{"compound": "SrTiO3 (perovskite, 8 f.u. cell, 6 Ba in place of Sr, 6 Hf in place of Ti)", "system": "Cm (No. 8), single SQS cell at zero stress, a ≤ b ≤ c in the pseudocubic setting", "method": "PBEsol on r²SCAN+rVV10 geometries", "remark": "not checked against measurements", "average a-axis dynamical effective charge of oxygen [e]": -2.92, "average Z*bb(O) [e]": -2.92, "mean cc component of the Born effective charge tensor of O [e]": -2.80}
{"compound": "perovskite SrHfO3 supercell of 8 formula units with 1 Sr replaced by Bi and another 1 by Li", "system": "lowest-energy ordering sampled, stress-free Pm structure, pseudocubic axes labeled so that a ≤ b ≤ c", "method": "PBEsol on r²SCAN+rVV10 geometries", "remark": "not checked against measurements", "average a-axis dynamical effective charge of oxygen [e]": -2.75, "average Z*bb(O) [e]": -2.72, "mean cc component of the Born effective charge tensor of O [e]": -2.74}
{"compound": "BaTiO3 (perovskite, 8 f.u. cell, 4 La in place of Ba, 4 Ga in place of Ti)", "system": "one SQS supercell, zero stress, Cc symmetry, apc ≤ bpc ≤ cpc", "method": "PBEsol on r²SCAN+rVV10 geometries", "remark": "not checked against measurements", "average a-axis dynamical effective charge of oxygen [e]": -2.85, "average Z*bb(O) [e]": -2.85, "mean cc component of the Born effective charge tensor of O [e]": -2.86}
{"compound": "BaTiO3 (perovskite, 8 f.u. cell, 6 Ca in place of Ba, 6 Hf in place of Ti)", "system": "one SQS supercell, zero stress, Cc symmetry, apc ≤ bpc ≤ cpc", "method": "PBEsol on r²SCAN+rVV10 geometries", "remark": "not checked against measurements", "average a-axis dynamical effective charge of oxygen [e]": -2.77, "average Z*bb(O) [e]": -2.77, "mean cc component of the Born effective charge tensor of O [e]": -2.71}